Relaxed structures from a DFT study of these cases:
- Co(CO)3(NO) adsorbed on a full inhibitor layer of aniline (bound by aniline → C6H6N* + ½ H2; 5.4 per nm²) on bare Cu(111)
- the reaction Co(CO)3(NO) → Co(CO)2(NO)* + CO* at a full inhibitor layer of aniline (bound by aniline → C6H6N* + ½ H2; 5.4 per nm²) on bare Cu(111)
- the reaction Co(CO)3(NO) → Co(CO)3* + NO* at a full inhibitor layer of aniline (bound by aniline → C6H6N* + ½ H2; 5.4 per nm²) on bare Cu(111)
- Co(CO)3(NO) adsorbed on a full inhibitor layer of aniline (bound by aniline → C6H6N* + ½ H2; 5.4 per nm²), less one molecule per cell, on bare Cu(111)
- the reaction Co(CO)3(NO) → Co(CO)3* + NO* at a full inhibitor layer of aniline (bound by aniline → C6H6N* + ½ H2; 5.4 per nm²), less one molecule per cell, on bare Cu(111)
- the reaction Co(CO)3(NO) → Co(CO)2(NO)* + CO* at a full inhibitor layer of aniline (bound by aniline → C6H6N* + ½ H2; 5.4 per nm²), less one molecule per cell, on bare Cu(111)

They can include metastable forms and reference structures, such as a clean host or a free molecule. Learned potentials proposed many of the starting structures, and made any amorphous part.

A slab (C45CoCu108H42N8O4), relaxed in r2SCAN+rVV10 with the first 54 atoms held:
208
Lattice="13.0813 0 0 -6.5407 11.3288 0 0 0 30" pbc="T T F"
Cu 2.907 0 6
Cu 7.267 0 6
Cu 11.628 0 6
Cu 0.727 1.259 6
Cu 5.087 1.259 6
Cu 9.448 1.259 6
Cu -1.454 2.518 6
Cu 2.907 2.518 6
Cu 7.267 2.518 6
Cu 0.727 3.776 6
Cu 5.087 3.776 6
Cu 9.448 3.776 6
Cu -1.454 5.035 6
Cu 2.907 5.035 6
Cu 7.267 5.035 6
Cu -3.634 6.294 6
Cu 0.727 6.294 6
Cu 5.087 6.294 6
Cu -1.454 7.553 6
Cu 2.907 7.553 6
Cu 7.267 7.553 6
Cu -3.634 8.811 6
Cu 0.727 8.811 6
Cu 5.087 8.811 6
Cu -5.814 10.07 6
Cu -1.453 10.07 6
Cu 2.907 10.07 6
Cu 1.454 0 8.056
Cu 5.814 0 8.056
Cu 10.174 0 8.056
Cu -0.727 1.259 8.056
Cu 3.634 1.259 8.056
Cu 7.994 1.259 8.056
Cu 1.454 2.518 8.056
Cu 5.814 2.518 8.056
Cu 10.174 2.518 8.056
Cu -0.727 3.776 8.056
Cu 3.634 3.776 8.056
Cu 7.994 3.776 8.056
Cu -2.907 5.035 8.056
Cu 1.454 5.035 8.056
Cu 5.814 5.035 8.056
Cu -0.727 6.294 8.056
Cu 3.634 6.294 8.056
Cu 7.994 6.294 8.056
Cu -2.907 7.553 8.056
Cu 1.454 7.553 8.056
Cu 5.814 7.553 8.056
Cu -5.087 8.811 8.056
Cu -0.727 8.811 8.056
Cu 3.634 8.811 8.056
Cu -2.907 10.07 8.056
Cu 1.454 10.07 8.056
Cu 5.814 10.07 8.056
Cu 8.699 0.011 10.089
Cu 6.551 1.205 10.117
Cu 10.886 1.236 10.073
Cu 2.166 1.283 10.148
Cu -0.001 2.475 10.101
Cu 4.357 2.494 10.091
Cu 8.721 2.528 10.096
Cu 6.496 3.745 10.118
Cu 2.191 3.776 10.091
Cu 10.9 3.756 10.08
Cu 4.326 4.996 10.135
Cu 8.741 5.027 10.133
Cu -0.004 5.055 10.077
Cu -2.225 6.3 10.109
Cu 2.183 6.301 10.121
Cu 6.554 6.281 10.089
Cu 4.355 7.524 10.083
Cu 0.022 7.555 10.149
Cu -2.185 8.806 10.079
Cu 2.163 8.785 10.094
Cu 4.379 10.017 10.071
Cu -4.352 10.062 10.101
Cu -6.519 11.319 10.085
Cu -2.213 11.302 10.115
Cu -4.361 7.572 10.158
Cu 6.519 8.745 10.153
Cu -0.017 10.045 10.155
Cu 0.716 3.775 12.024
Cu 7.266 9.976 12.046
Cu 2.914 10.104 11.992
Cu 5.086 1.205 12.061
Cu 9.441 1.254 12.139
Cu 7.234 2.473 12.086
Cu -1.434 2.576 12.102
Cu 7.256 4.948 12.069
Cu -1.459 5.06 12.061
Cu 5.115 6.211 12.055
Cu -1.43 7.546 12.068
Cu 2.996 7.603 12.146
Cu 5.073 11.177 12.054
Cu 2.816 0.07 12.153
Cu 2.945 2.589 12.166
Cu 9.476 3.789 12.205
Cu 2.814 5.12 12.178
Cu 0.686 6.308 12.221
Cu -3.567 8.854 12.188
Cu -1.482 10.054 12.174
Cu 5.083 3.733 12.283
Cu 9.433 6.314 12.254
Cu 7.277 7.44 12.284
Cu 5.142 8.715 12.276
Cu 0.793 8.802 12.271
Cu 0.73 11.268 12.269
Cu 0.742 1.283 12.365
N 12.126 1.168 13.302
N 1.736 5.843 13.837
N 3.975 8.21 13.838
N -2.562 9.67 13.833
N 1.938 0.676 13.905
C 8.779 2.004 13.929
N 3.855 3.315 13.85
N 8.431 7.001 13.89
N 0.79 10.084 13.918
H 7.272 9.574 13.976
H -3.02 10.555 14.048
C -2.27 4.188 14.055
H 3.343 4.16 14.103
H 5.287 5.816 14.112
H 2.217 6.699 14.104
H 3.539 9.077 14.143
H 5.429 1.153 14.222
H 2.388 1.524 14.243
H 0.523 3.427 14.205
H 7.667 4.418 14.152
H -4.292 7.909 14.18
H -0.159 9.848 14.202
O 7.643 2.046 14.273
Co 10.455 2.494 14.315
H -1.325 7.333 14.267
H 3.306 11.096 14.275
O -2.02 5.255 14.467
O 11.884 1.205 14.559
C -5.769 10.11 14.931
C 1.381 0.033 15.014
C 1.281 5.274 15.036
C 4.942 6.285 15.04
C 4.286 7.511 15.02
C 5.035 1.594 15.139
C 4.19 2.698 15.069
C 0.682 4.016 15.113
C 7.919 4.914 15.09
C 8.278 6.261 15.075
C -2.245 9.094 15.072
C 1.512 10.243 15.114
C -1.625 7.853 15.176
C 2.773 10.845 15.189
H 6.356 8.496 15.943
C 10.322 2.683 16.046
C 6.789 9.48 16.045
H 5.678 4.688 16.222
C 5.195 5.644 16.24
C 1.472 5.977 16.235
H 1.897 6.971 16.196
H -3.051 10.726 16.22
C 1.458 0.624 16.284
C 3.694 3.214 16.28
H 7.542 3.164 16.259
C 0.279 3.498 16.335
H 3.028 4.062 16.261
C 7.845 4.203 16.279
C 8.533 6.874 16.309
H -4.266 7.916 16.331
C 3.922 8.053 16.26
H 3.396 8.983 16.278
H 0.005 9.29 16.313
C -2.58 9.757 16.265
C 0.943 9.823 16.331
H 10.909 0.215 16.422
H 6.164 0.284 16.381
C 5.459 1.1 16.36
H 1.963 1.574 16.388
H -0.187 2.525 16.357
C -1.422 7.256 16.409
C 3.371 11.126 16.413
H -1.022 6.256 16.451
O 10.36 2.797 17.182
C 6.852 10.088 17.295
C 0.928 0 17.403
C 4.09 2.693 17.501
C 0.51 4.187 17.52
C 8.107 4.823 17.494
C 1.124 5.432 17.458
C 4.862 6.21 17.462
C 8.44 6.17 17.497
C 4.224 7.438 17.46
C -2.31 9.191 17.501
C 1.532 10.116 17.55
C 4.996 1.642 17.554
C -1.74 7.926 17.584
C 2.738 10.809 17.607
H 6.44 9.585 18.162
H 1.011 0.492 18.366
H 3.695 3.134 18.409
H 8.048 4.258 18.416
H 5.098 5.688 18.381
H 1.306 6.006 18.36
H 8.646 6.685 18.429
H 3.932 7.924 18.386
H -2.575 9.742 18.397
H 5.336 1.241 18.501
H 0.205 3.759 18.467
H -1.565 7.453 18.543
H 1.033 9.798 18.459
H 3.205 11.046 18.555
